r2SCAN+D3(BJ) gives C6H6N2O2Te (P-1) (remark: without LO-TO splitting) a highest-frequency Γ mode without LO–TO splitting of 3473 1/cm. DFT-PBEsol predicts that C4Nb3 (Immm) (remark: without LO-TO splitting) has a highest-frequency Γ mode without LO–TO splitting of 1355 1/cm. SevenNet-l3i5 (machine-learned potential) gives Ag3IrNiPt2 (Cm) (remark: without LO-TO splitting) a highest-frequency Γ mode without LO–TO splitting of 206 1/cm. DFT-HSE06 predicts that AgAlNiTi (F-43m) (remark: without LO-TO splitting) has a highest-frequency Γ mode without LO–TO splitting of 334 1/cm. MACE-MPA-0 (machine-learned potential) gives Fe5Ga2Ge (I4/mmm) (remark: without LO-TO splitting) a highest-frequency Γ mode without LO–TO splitting of 241 1/cm. MACE-MPA-0 (machine-learned potential) predicts that CHfNbZn (P2/m) (remark: without LO-TO splitting) has a highest-frequency Γ mode without LO–TO splitting of 535 1/cm. EAM (force field) predicts that TiTaCo4Ni2 (Pmm2) (remark: without LO-TO splitting) has a highest-frequency Γ mode without LO–TO splitting of 331 1/cm. MACE-MPA-0 (machine-learned potential) gives LaPd2RhSn3Y2 (Amm2) (remark: without LO-TO splitting) a highest-frequency Γ mode without LO–TO splitting of 182 1/cm.